- orthorhombic Ag₅Cu [Amm2, No. 38], Pt substituting for Cu, site fraction 1/6: r2SCAN+SOC (remark: doubtful: it includes the strain energy of another functional's geometry) substitution energy E_sub -0.53 eV
- monoclinic Ba₂CaPbSe₄ [P2/m, No. 10]: MACE-MPA-0 (machine-learned potential) VRH shear modulus G 23.72 GPa, VRH Young's modulus 59.58 GPa, highest Γ-point phonon frequency of the simulation cell 167.1 cm-1, polycrystalline Poisson's ratio ν (Hill average) 0.256, longitudinal sound velocity v_l (polycrystalline) 3.687 km/s, aggregate shear-wave velocity V_S 2.112 km/s
- orthorhombic Ca₂Rh₄NiB₄ [Fmmm, No. 69], Zr substituting for Ca, site fraction 1/8: r2SCAN+SOC electronic density of states near the Fermi level (within about 0.4 eV) 0.231 states/eV per atom
- In3GaSe4 [P3m1], I substituting for Se (site 2 of 4), 25% I: r2SCAN+rVV10 theoretical gap between the highest occupied and lowest unoccupied levels 0.000 eV
- Sc4PdGa3 [P4/mmm], neutral Pd-on-Sc antisite (8-fold site), 32-atom cell: TM electronic density of states near the Fermi level (within about 0.4 eV) 0.611 states/eV per atom
- monoclinic NiV₂Se₄ [C2/m, No. 12], (010)-oriented surface, thickness t = 5.0 Å: r2SCAN+rVV10 (remark: doubtful: it includes the strain energy of another functional's geometry) surface energy per unit area 0.67 J m⁻²
- orthorhombic Ca₂Pd₂Ag [Immm, No. 71]: MACE-MPA-0 (machine-learned potential) cell volume per atom 22.7 Å³/atom
- Pb2Cd2SnSe5 [R-3m], (100) surface, 10.7 Å film: HSEsol valence band maximum below the vacuum level 4.64 eV
- rhombohedral PbSnSeTe [R3̄m, No. 166]: hybrid DFT (HSE06) theoretical largest E_g near the Fermi energy 0.446 eV, theoretical gap between the highest occupied and lowest unoccupied levels 0.446 eV
- rhombohedral BaCaBiBr [R3̄m, No. 166]: DFT (PBEsol) average electron effective mass 0.64 m_0
- Ni3Cu [C2/m], (010) surface, 3.7 Å film: hybrid DFT (HSE06) theoretical energy gap 0.00 eV
- tetragonal Ni₄InSn₆ [I4̄2m, No. 121], (001)-oriented surface, thickness t = 9.4 Å: DFT (r2SCAN) mean nearest-neighbour (NN) spacing 2.563 Å, separation of the film's two opposite outermost atomic planes 8.616 Å, minimum interatomic distance 2.463 Å
- orthorhombic Ta₂RuCo₃Ni₂ [Cmmm, No. 65]: DFT (r2SCAN) net spin moment 0.33 μB per atom
- tetragonal SrMgAg₅ [I4̄m2, No. 119], (100)-oriented surface, thickness t = 10.8 Å: DFT (r2SCAN) surface energy per unit area 0.93 J m⁻²
- TlF, (010) film, about 9 Å thick: HSEsol valence band maximum below the vacuum level 6.04 eV
- trigonal Zr₂Ni₄ZnAl [P3̄m1, No. 164]: DFT (r2SCAN) a-axis lattice constant 4.068 Å, cell length c 8.020 Å, ρ_calc 7.361 g/cm3, mean nearest-neighbour (NN) spacing 2.502 Å, minimum interatomic distance 2.444 Å